An In atom (neighbours O at 2.14, 2.15, 2.26 and 2.32 Å; H at 1.73 Å; nearest metal Zn at 3.08 Å; 1.73 Å from the defect) at an O vacancy with one H 2.9 Å away (charge -1; as H on metal; the missing O was bonded to 2 In, 1 Ga and 1 Zn; the metals nearest to the vacant site are Ga at 1.6 Å, In at 1.9 Å, Zn at 2.3 Å, In at 2.3 Å and Zn at 3.0 Å) in amorphous 2:1:1 indium-gallium-zinc oxide was studied in r2SCAN (remark: such values missed their lab check, which had only other elements; a learned potential made the glass; it may ionize in a larger cell; metals trap two of the electrons, and in HSE06 such forms are almost never as stable as charge +1), where its QCC C_Q for In-115 equals -420 MHz and its quadrupolar asymmetry parameter ηQ equals 0.19.
An In atom (bonded to 5 O at 2.06 to 2.23 Å) in amorphous 3:1:1 indium-gallium-zinc oxide (defect-free, quenched sample 8) was studied in HSE06 on r2SCAN geometries (remark: such values missed their lab check, which had only other elements; a learned potential made the glass), where its QCC C_Q for In-115 equals 239 MHz.